(103)-oriented RaCu2O2 surface [I41/amd, No. 141]
functional: DFT-r2SCAN
remark: may be polar
surface energy per unit area: 0.7 J m-2